When a surface Ru atom (bonded to 6 Al and 4 Ru, and to 2 C of the adsorbate; 0.2 Å above the adsorbate-free surface's top heavy atom) beside intact adsorbed NiCp2 on clean (110)-oriented RuAl surface (surface concentration Γ = 1.00 nm⁻²) is calculated with RPBE ΔSCF on r2SCAN+rVV10 geometries (remark: its lab check passed, but had no case like this; partly dissociated, with a bond stretched by over 18%), the XPS chemical shift of Ru 3d5/2 from the substrate component is 0.25 eV.